Compound & Space group & System & Theory & Remark & Result \\
\hline
monoclinic Nb$_{6}$C$_{5}$ & - & Hf replacing Nb (site 1 of 2), 1 in 18 & r²SCAN & - & substitution energy -0.8 eV \\
BiO$_{2}$(001) surface & C2/c & 6.6 Å film & r2SCAN+D3(BJ) & - & work function Φ 5.3 eV \\
WB$_{2}$ & R$\bar{3}$m & neutral B-site vacancy, 36-atom cell, B-rich & r²SCAN & - & formation enthalpy 3.7 eV \\
chalcopyrite CdSnP2 & I-42d & Bi substituting for P, 1 in 16 & PBEsol+D3(BJ) & doubtful: it includes the strain energy of another functional's geometry & substitution energy 0.9 eV \\
Y$_{3}$PtGa$_{3}$Sn$_{2}$(10$\bar{1}$0) surface & P$\bar{6}$2m & 18.8 Å film & r2SCAN+SOC & - & average DOS within approximately ±0.2 eV of the Fermi level 0.358 states/eV per atom \\
AuCu$_{3}$ & P6$_{3}$/mmc & - & HSEsol & - & average DOS within approximately ±0.4 eV of the Fermi level 0.253 states/eV per atom \\
YbNiC$_{2}$(010) surface & Amm2 & 4.5 Å film & GGA-PBEsol & 4f levels left out & average DOS within approximately ±0.2 eV of the Fermi level 3.150 states/eV per atom; largest on-site spin moment 0.000 Bohr magnetons \\
Mg2Pd & I4/mcm & - & GGA-PBEsol & - & heat of formation -0.5 eV atom⁻¹ \\